Computed values

According to hybrid DFT (HSE06), Ba3NiO4 (R-3c, No. 167) (uniaxial strain ε = +2.4% along [11-20]) has a lowest zone-center optical phonon frequency (negative if imaginary) of -1075 1/cm.

At the DFT (r2SCAN) level, MgPbF6 (Fm-3m, No. 225) shows a lowest zone-center optical phonon frequency (negative if imaginary) of -58.07 1/cm, a direction-averaged optical dielectric constant of 2.048, a directionally averaged long-wavelength refractive index of 1.431 and a birefringence n_∥ − n_⊥ relative to the optic axis of 0.000.

According to DFT (r2SCAN), Pt2NiGa (P4/mmm, No. 123) has a lowest zone-center optical phonon frequency (negative if imaginary) of 72.56 1/cm.

According to hybrid DFT (HSE06), L21 MnPd2Ge has a lowest zone-center optical phonon frequency (negative if imaginary) of 98.48 1/cm.